Computed values

Cu₃HgPd (C2/c) was studied in AM05 (remark: doubtful: it includes the strain energy of another functional's geometry), where its E_f equals -0.03 eV/atom.

NbPt3S3Se5 (P3m1) (+0.75% uniaxial strain along [0001]) was studied in r²SCAN+D3(BJ), where its average lateral strain equals -0.076 %.

Within PBEsol+DMFT, CuAl2-type FeGe₂ is found to have a largest screened d-shell local moment in the paramagnetic phase of 0.928 μ_B, an instantaneous d-shell moment (maximum over sites) of 1.895 μ_B and a quasiparticle mass enhancement factor m*/mb of 2.595.

Within HSE12s, SSn₅Te₄ (Imm2) (P = 6 GPa) is found to have a computed energy gap of 0.00 eV.

NbSn2PtTe7Se (Pm) was studied in PBEsol, where its smallest first-neighbour distance of tin equals 2.763 Å and its longest center-to-vertex distance in the Sn coordination polyhedron equals 3.074 Å.

Within PBEsol+D3(BJ), AlBPSb (Pm) ((001) biaxial strain, ε = -3%) is found to have a DOS within ~0.2 eV of EF of 0.190 states/eV per atom.

Pb₇Se₈Sn (Fm3̄m) was studied in r2SCAN, where its bulk elastic modulus equals 52 GPa.

HgMgSe₄Zn₂ (Ama2) was studied in PET-OMAD-S (machine-learned potential), where its E_f equals -0.68 eV/atom.

Within PBEsol, CuGa₄Ru₃ (R3̄m) (P = 8 GPa) is found to have a DOS within ~0.2 eV of EF of 0.254 states/eV per atom.

Fe2Rh8Zn2SnPb3 (I4/mmm) (+1.6% uniaxial strain along [001]) was studied in PBEsol, where its unit-cell parameter a equals 5.904 Å, its lattice parameter c equals 14.05 Å, its D_calc equals 12.25 g cm⁻³, its mean NN distance equals 2.712 Å, its smallest first-neighbour distance of lead equals 2.734 Å and its longest center-to-vertex distance in the Pb coordination polyhedron equals 2.952 Å.

Kr (P6₃/mmc) (uniaxial strain ε = -1% along [11̄00]) was studied in LDA, where its CBM effective mass equals 0.39 m₀. As measured, unstrained Kr (solid, Fm-3m) has an electron mass of 0.5 m_e (from Wannier series of methyl iodide impurity, impurity absorption spectra).

Cs2HfBr5I (I4mm) was studied in r²SCAN+rVV10, where its hole effective mass (harmonic mean over directions) equals 0.856 m₀ and its median ħω of optical transitions equals 8.083 eV.

BiCsHIn (P3m1) (biaxially strained by +2% in the (0001) plane, cell otherwise fixed) was studied in vdW-DF-cx (remark: doubtful), where its computed energy gap equals 0.00 eV.

CoFeNiPt (P2/m) was studied in r2SCAN (remark: doubtful: it includes the strain energy of another functional's geometry), where its E_f equals -0.13 eV/atom.

Within PET-OMat-S (machine-learned potential), Sc4Fe3Pd (Cmmm) (remark: doubtful: it relaxed to a cell whose proportions differ from the given one's by over 8%) is found to have an E_f of -0.27 eV/atom.

Within MS-PBEl, FeZn (P4/mmm) is found to have a DOS within ~0.2 eV of EF of 0.395 states/eV per atom, an average Fermi velocity of 5.686 10⁵ m/s, an electron spin polarization in an energy window around EF of -27.23 % and a highest spin moment of any atom of 2.511 μ_B.

Cu₃Ti₄W (P4/mmm) ((100) biaxial strain, ε = -1.5%) was studied in r2SCAN, where its net magnetic moment μ equals 0.30 μB/atom.

Within HSE06, Br₂Cl₂Cs₂Mg (I4/mmm) is found to have an E_f of -2.00 eV/atom.

Na2ZnSnSe4 (I-42m) (at 1 GPa) was studied in revTPSS, where its hole effective mass (harmonic mean over directions) equals 0.587 m₀.

hexagonal GaInO₃ (under +3.38% shear between [112̄0] and [0001]) was studied in PET-OMAD-S (machine-learned potential), where its energy relative to the unstrained structure equals 3.698 meV/atom and its tangential stress equals 3.042 GPa.

Ag₃Cu₃P₂S₈ (P1) was studied in PET-OMat-S (machine-learned potential), where its E_f equals -0.24 eV/atom.

Within r2SCAN, InLaNi₂ (R3̄m) is found to have an E_f of -0.39 eV/atom.

BiCrSe₂ (R3̄m) (using the CrBiS₂ cell parameters) was studied in HSE06, where its net magnetic moment μ equals 0.00 μB/atom.

Within CAM-B3LYP, Sc4P2SbAsO16 (Immm) (+2.4% uniaxial strain along [010]) is found to have a computed energy gap of 6.03 eV.

TiTa2NiSi4 (Pmm2) (at 1.5 GPa) was studied in HSE06, where its computed energy gap equals 0.00 eV.

BaCoRhSiSn (Imm2) was studied in r2SCAN, where its volume equals 21.9 Å³/atom.

Within PBEsol, As₂CrMn (Pmn2₁) is found to have a longest center-to-vertex distance in the Cr coordination polyhedron of 2.874 Å.

MnFe8Pd2Ni (Pmm2) (+1.2% uniaxial strain along [001]) was studied in PBEsol (remark: doubtful), where its DOS within ~0.4 eV of EF equals 1.118 states/eV per atom, its electron spin polarization in an energy window around EF equals -22.02 %, its highest spin moment of any atom equals 2.673 μ_B, its energy relative to the unstrained structure equals 0.705 meV/atom and its uniaxial stress (+ tensile, − compressive) equals 1.687 GPa.

C6H2B2Br2Se4 (P-1) (on the lattice of C6H2B2Cl2Se4) was studied in r²SCAN+D3(BJ), where its mean NN distance equals 1.565 Å and its Br-site bond distance averaged over the first neighbor shell equals 1.894 Å.

Within r2SCAN, OSnTi₂ (P6₃/mmc) is found to have a volume of 14.7 Å³/atom.

Co4Pd5Ni (P2/m) was studied in PBEsol, where its D_calc equals 10.84 g cm⁻³, its mean NN distance equals 2.552 Å, its unit-cell parameter a equals 4.497 Å, its b equals 2.631 Å, its lattice parameter c equals 10.77 Å and its β angle of the conventional unit cell equals 96.55 °.

Within PBEsol, Al₂LaO₆Y (Imm2) (P = 9 GPa) (remark: doubtful) is found to have a hole effective mass (harmonic mean over directions) of 1.018 m₀.